compound & space group & system & theory & result \\
\hline
Ba1 Cu2 & I4$_1$/amd, no. 141 & - & r2SCAN meta-GGA & plasma frequency 3.34 eV; RMS Fermi velocity 4.70 ×10⁵ m/s; product of electrical resistivity ρ and carrier mean free path λ 22.7 ×10⁻¹⁶ Ω m²; minimum plasma energy ħω_p 3.18 eV; ω$_p$,max 3.63 eV; ρλ along the most favorable axis 18.1 ×10⁻¹⁶ Ω m² \\
Cl4 I1 Na5 & I4/m, no. 87 & - & r2SCAN+rVV10 & splitting of the top two valence bands 0.00 eV \\
Ba3 Mn3 N5 & P$\bar{1}$, no. 2 & - & HSE06 hybrid DFT & theoretical minimum direct band gap 1.15 eV \\
Mg3Mn2Si4O14 & C2/c & - & r2SCAN+U & electron effective mass at 5° from the c axis 5.0 m₀; electron effective mass along the b axis 22 m₀; electron effective mass m* along a direction tilted 5° from the reciprocal axis a* 22 m₀ \\
Se4 Te1 Zn5 & I$\bar{4}$m2, no. 119 & - & r2SCAN meta-GGA & stiffness matrix element C$_{11}$ 108 GPa; stiffness matrix element C$_{12}$ 28.1 GPa; stiffness matrix element C$_{13}$ 49.4 GPa; stiffness matrix element C$_{33}$ 84.4 GPa; stiffness matrix element C$_{44}$ 39.1 GPa; stiffness matrix element C$_{66}$ 18.5 GPa \\
C2 Hf1 Sn2 Ti3 & P3m1, no. 156 & Mössbauer signal from 119Sn nuclei & r2SCAN meta-GGA & average Mössbauer isomer shift (IS) referenced to CaSnO$_3$ or SnO$_2$ 2.04 mm/s \\
Ca2GeSi & P21/m & - & r2SCAN meta-GGA & average partial charge on calcium by Bader partitioning 1.34 e; average partial charge on germanium by Bader partitioning -1.41 e; average partial charge on silicon by Bader partitioning -1.27 e \\
VW2Ir9 & P4/mmm & - & r2SCAN meta-GGA & DOS at the Fermi level (SOC included) 0.54 per eV per atom; E$_{coh}$ (SOC) 6.82 eV/atom \\
Ga1 Mg9 Sn2 & P4/mmm, no. 123 & - & r2SCAN meta-GGA & occupation n_4s per Ga atom 1.7; occupied Ga 4s band centre relative to E$_F$ -6.05 eV; occupation n_4p per Ga atom 3.5; occupied Ga 4p band centre relative to E$_F$ -2.37 eV; occupation n_5s per Sn atom 1.8; occupied Sn 5s band centre relative to E$_F$ -7.50 eV \\
In2 S1 Sc2 & R$\bar{3}$m, no. 166 & - & r2SCAN meta-GGA & C$_{abs}$/V of a small sphere in water (400–700 nm) 20 μm²/μm³; C$_{abs}$/V of a small sphere in water (700–1350 nm) 6.0 μm²/μm³ \\
Pd6 Sb2 Sn1 & P$\bar{6}$2m, no. 189 & - & r2SCAN meta-GGA & unscreened intraband plasma energy 4.91 eV; minimum principal-axis bare plasma energy ħω_p,min 4.47 eV; ħω of the lowest plasmon 13.77 eV; Q$_{LSP}$ (−ε′/ε″) at 633 nm 0.33; solar absorptivity of the opaque material 39 %; luminous transmittance of a 10 nm thick film 30 % \\
Cs1 O8 Pu1 S2 & P$\bar{1}$, no. 2 & - & r2SCAN meta-GGA & electron effective mass m* along a direction tilted 10° from the reciprocal axis a* 16 m₀; effective mass of electrons at an angle of 3° to the crystallographic b axis 28 m₀ \\
Hf1 Ir1 Rh1 Sc1 & F$\bar{4}$3m, no. 216 & - & r2SCAN meta-GGA & Sc 3d contribution to N(E$_F$) in states per eV per Sc atom 0.36; Hf 5d contribution to N(E$_F$) in states per eV per Hf atom 0.53; Rh 4d contribution to N(E$_F$) in states per eV per Rh atom 0.74; Ir 5d contribution to N(E$_F$) in states per eV per Ir atom 0.40 \\
PbS3O10 & Pbcn & - & r2SCAN shifted to the HSE06 gap+SOC & refractive index in the long-wavelength limit 1.72; high-frequency dielectric constant ε$_∞$ 2.94; real part of the complex refractive index at 589 nm 1.74; birefringence in the long-wavelength limit 0.004; birefringence value (Δn) at λ = 589 nm 0.004; Abbe number 50 \\
Ag3 Ca6 Si5 & Cm, no. 8 & - & r2SCAN meta-GGA & average partial charge on calcium by Bader partitioning 1.37 e; average partial charge on silver by Bader partitioning -0.72 e; average partial charge on silicon by Bader partitioning -1.21 e \\
Sc2Mg3Pt4 & C2/m & - & r2SCAN meta-GGA & formation energy per atom -0.99 eV/atom \\
Ce2AgS4 & Fdd2 & - & r2SCAN meta-GGA & formation energy per atom -1.79 eV/atom \\
N1 Ni1 Sb1 Sr2 & P4/mmm, no. 123 & - & r2SCAN meta-GGA & DOS at E$_F$ 0.32 per eV per atom \\
Ga1 Ni1 Sr1 & C2/m, no. 12 & - & r2SCAN meta-GGA & optical dielectric constant (real part, 633 nm) -4.6; imaginary permittivity ε″ at 633 nm 15 \\
YbHAt & P4/nmm & - & r2SCAN+rVV10 & in-plane (ab) electron effective mass 0.49 m₀; c-axis electron effective mass 0.43 m₀ \\
Mg1 Sb2 Zn2 & P$\bar{3}$m1, no. 164 & - & r2SCAN meta-GGA & L* (CIELAB colour) 76; CIE 1976 a* coordinate 1; CIE b* -6; C* 7 \\
La3NSe3 & P21/c & - & r2SCAN+rVV10 & hole effective mass along the b axis 1.1 m₀; valence-band hole effective mass at an angle of 9° to a 1.6 m₀; hole effective mass at 9° from the normal to the ab plane 11 m₀ \\
Au2 Ba1 Sb1 Sn1 & I$\bar{4}$m2, no. 119 & - & r2SCAN+rVV10 & DOS at E$_F$ 0.34 per eV per atom \\
Mg17 Rh1 Zn11 & Cm, no. 8 & - & r2SCAN meta-GGA & V/N 18.0 Å³/atom \\